According to r2SCAN with HSE06 band edges, an Al self-interstitial in Al₂Ba₃F₁₂ [Pnnm] has an acceptor level (1−/0) above E_v of 7.75 eV, an acceptor level (1−/0) below E_c of 1.46 eV, a transition level (3−/1−) above E_v of 8.00 eV and a transition level (3−/1−) below E_c of 1.21 eV.
At the HSE06 hybrid DFT level, a (110) slab of CsCl-type BaSe (BaSe termination above BaSe, from the bulk band edges) shows an electron affinity of 2.26 eV. Measurements on BaSe (cubic, Fm-3m) find an electron affinity of 0.95 eV (298 K).